When Nb2ScO6 (space group P2_1/c) is calculated with r2SCAN meta-GGA, the volume is 11.9 A^3/atom.
When Ru2Sc3Li (space group P4/mmm) is calculated with r2SCAN with the coupling to phonons, the linear specific heat coefficient γel (r2SCAN, incl. any SOC correction) is 8.67 mJ/(mol K²).
We ran r2SCAN meta-GGA on ilmenite AgSbO3 and found that its ρ_calc is 6.67 g/cm3, its energy relative to competing phases is 19 meV atom⁻¹ and its atomisation energy per atom is 3.92 eV per atom.
We ran HSE06 hybrid DFT on orthorhombic AlYO3 and found that its calculated Eg^dir is 7.46 eV, its ρ_calc is 5.37 g/cm3 and its energy relative to competing phases is 7 meV atom⁻¹. As measured, it has a density of 5.35 g/cm³ (perovskite, from unit-cell volume).
We ran r2SCAN meta-GGA on Ti4Mn3Pt (space group Pmmm) and found that its spectral width of the hyperbolic region is 0.00 eV, its chroma √(a*² + b*²) is 2, its L* is 78, its red–green coordinate a* is 2, its CIE 1976 colour parameter b* is 0.0 and its lowest plasma energy ħω_p over all polarisations is 3.49 eV.
We ran Boltzmann equation in r2SCAN+rVV10 on Al2GaP3 (space group Cc) and found that its lattice thermal conductivity anisotropy ratio κ_max/κ_min at 300 K (BTE, r2SCAN) is 1.14, its lowest principal lattice thermal conductivity at 300 K from the phonon Boltzmann equation with r2SCAN force constants is 35.30 W m-1 K-1, its r2SCAN BTE mode-averaged phonon linewidth normalized by frequency at 300 K is 0.42 % and its average lattice thermal conductivity at 300 K (r2SCAN+rVV10) is 37.9 W m-1 K-1.
When the (21-31) surface plane of Fe3Ca3SbSi2O14 (space group P321) is calculated with r2SCAN+U+rVV10 (remark: may be polar), the surface energy per unit area is 1.35 J/m².
When Fe4Bi3GdO12 (space group Pm) is calculated with HSE06 hybrid DFT, the calculated Eg^dir is 3.19 eV.
When Mg3HfIr4 (space group Im-3m) is calculated with r2SCAN meta-GGA, the volume is 15.3 A^3/atom.
When the (310) surface of Y3InC (space group Pm-3m) is calculated with r2SCAN meta-GGA, the work function Φ is 2.91 eV.
When In3Pt2Sc3 (space group P-62m) is calculated with DFT (PBEsol), the bulk resistivity at room temperature is 27.2 μΩ·cm.
We ran HSE06 hybrid DFT on ZnRbCl3 (space group Cmc2_1) and found that its calculated band gap is 5.85 eV.